According to DFT (PBE), BiO<sub>6</sub>Pb<sub>2</sub>Ta (R-3, No. 148) ([11-20] axis strained uniaxially by +2%) (remark: doubtful) has a directionally averaged hole effective mass (harmonic mean) of 0.503 m₀.
At the LAK level, BaCaHf<sub>2</sub>O<sub>6</sub> (P4/mmm, No. 123) (remark: doubtful) shows a directionally averaged hole effective mass (harmonic mean) of 1.312 m₀.
According to r2SCAN meta-GGA, ordered AlSb<sub>0.5</sub>As<sub>0.5</sub> (Pmn2<sub>1</sub>, No. 31) has a directionally averaged hole effective mass (harmonic mean) of 0.334 m₀.
According to DFT (PBEsol), BCd<sub>2</sub>O<sub>6</sub>V (R3, No. 146) (remark: doubtful) has a directionally averaged hole effective mass (harmonic mean) of 2.662 m₀.
At the TASK level, NaMnAs (P4/nmm) (+1.2% biaxial strain in the (110) plane) (remark: doubtful) shows a directionally averaged hole effective mass (harmonic mean) of 0.463 m₀.
According to DFT (PBE), C<sub>2</sub>GaNb (P6<sub>3</sub>mc, No. 186) (remark: doubtful: the gap is so narrow that the bands may be inverted) has a directionally averaged hole effective mass (harmonic mean) of 0.756 m₀.
According to r2SCAN meta-GGA, As<sub>3</sub>CsHgO<sub>6</sub> (R3, No. 146) (biaxial ε<sub>∥</sub> = +1%, (0001) plane) has a directionally averaged hole effective mass (harmonic mean) of 0.935 m₀, an E(ε) − E(0) of 0.369 meV/atom and a mean biaxial stress (tension positive) of 0.511 GPa.
At the DFT (PBEsol) level, Hg<sub>6</sub>O<sub>7</sub>Si<sub>2</sub> (C2/m, No. 12) (ε = +1% along [010], all other strain components zero) shows a directionally averaged hole effective mass (harmonic mean) of 0.749 m₀.
At the DFT-LDA level, Mg<sub>2</sub>O<sub>3</sub>Zn (P3m1, No. 156) (biaxial ε<sub>∥</sub> = -1.6%, (0001) plane) shows a directionally averaged hole effective mass (harmonic mean) of 0.975 m₀, an E(ε) − E(0) of 3.979 meV/atom and a mean biaxial stress (tension positive) of -3.423 GPa.
At the PBEsol+U+D3 level, AlLiO<sub>2</sub> (R-3m, No. 166) (remark: doubtful) shows a directionally averaged hole effective mass (harmonic mean) of 1.211 m₀.
At the r2SCAN meta-GGA level, Ag2BiGaO4 (P-3m1) shows a directionally averaged hole effective mass (harmonic mean) of 1.733 m₀.
According to RPBE, AlAs<sub>2</sub>Ga<sub>2</sub>P (Imm2, No. 44) (+1% biaxial strain in (001), no Poisson relaxation) has a directionally averaged hole effective mass (harmonic mean) of 0.155 m₀, an E(ε) − E(0) of 2.138 meV/atom and a mean biaxial stress (tension positive) of 1.429 GPa.